Simulation summary

MACE-MPA-0 (machine-learned potential) gives a neutral tungsten-site vacancy (VW) (site 1 of 2) in CrN4TaW2 (P1) (relative to the pure elements, supercell of 32 atoms) an energy of formation of 0.30 eV. HSE03+SOC gives the (100) face of NiBi (nickel bismuthide) (Cmcm) (thickness t = 9.2 Å) a work function φ of 4.36 eV. r2SCAN meta-GGA predicts that AgBi2Pt (P-3m1) has a mean atomic volume of 24.5 Å³ per atom. r2SCAN meta-GGA predicts that a film with its surfaces parallel to the (10-10) planes of AgHfZn (thickness ≈ 13 Å, indices referred to the ordered cell, Au substituted for the outermost Ag) has a mean density of states in a window of roughly ±0.2 eV centred on E_F of 0.576 states/eV per atom. optB88-vdW gives the (11-20) face of BaPPd (P-6m2) (thickness t = 6.2 Å) a mean density of states in a window of roughly ±0.2 eV centred on E_F of 0.964 states/eV per atom. HSE06 hybrid DFT predicts that Fe2HfNi3 (Imm2) has a mean density of states in a window of roughly ±0.4 eV centred on E_F of 0.439 states/eV per atom, a spin polarization ratio near the Fermi energy of -18.48 %, a maximum local spin moment of 3.143 Bohr magnetons and an E_mix (ref. HfFe5 and HfNi5, both F-43m) of 24.74 meV atom⁻¹. DFT (PBEsol) gives a substitutional molybdenum impurity at the titanium site (MoTi) in Sn4TaTi (I4/mcm) (1/4 substitution) a ΔE_sub of 1.14 eV. HISS predicts that the (100) face of B2Cr2Ni (Immm) (thickness t = 10.6 Å) has a work function φ of 4.28 eV. r2SCAN meta-GGA predicts that a substitutional germanium impurity at the antimony site (GeSb) (7-fold site) in Ba2Sb4Sn2Sr (C2/m) (1/16 substitution) has a mean density of states in a window of roughly ±0.4 eV centred on E_F of 0.239 states/eV per atom. r2SCAN meta-GGA gives C6NbSi2VW2 (Cm) an enthalpy of formation of 0.12 eV atom⁻¹. TM predicts that the (001) face of GeNiV (P2_1/m) (thickness t = 6.7 Å) has a work function φ of 4.60 eV. SevenNet-0 (machine-learned potential) gives AuC2SV4 (P-6m2) a frequency of the lowest Γ-point optical mode (negative values denote imaginary frequencies) of 66.19 cm-1.